First-principles data

Q: What does PET-OMat-S (machine-learned potential) give for RuCo3Cu4Au (Imm2)?
A: The Debye temperature from elastic constants is 337.4 K.

Task: estimate the PBEsol result for SrCaS2 (I41/amd).
Answer: Debye temperature from elastic constants 385.6 K

Q: What does PBEsol give for Sr2P2O7 (C2/m)?
A: The Debye temperature from elastic constants is 364.7 K.

Task: estimate the PET-MAD-S 1.6 (machine-learned potential) result for SnZrCu4S6 (Cm).
Answer: Debye temperature from elastic constants 259.1 K

Q: What does SevenNet-l3i5 (machine-learned potential) give for Ta3AgAu (I4mm)?
A: The Debye temperature from elastic constants is 194.5 K.

Task: estimate the PBEsol result for RhSrO6I (P312).
Answer: Debye temperature from elastic constants 400.4 K

Q: What does PBEsol give for AlWTaTi (P4mm)?
A: The Debye temperature from elastic constants is 350.8 K.

Q: What does r2SCAN give for Al3Au3SeS5 (Cm)?
A: The Debye temperature from elastic constants is 272.2 K.

Q: What does PBEsol give for GaPtLa2 (P21/m)?
A: The Debye temperature from elastic constants is 129.0 K.

Q: What does PBEsol give for Zn2HgBeS4 (R3m)?
A: The Debye temperature from elastic constants is 306.6 K.

Q: What does PET-MAD-S 1.6 (machine-learned potential) give for Mg4Ra4SbP3H4 (P3m1)?
A: The Debye temperature from elastic constants is 215.3 K.

Q: What does PBEsol give for GaZn2LaGe (Imm2)?
A: The Debye temperature from elastic constants is 297.3 K.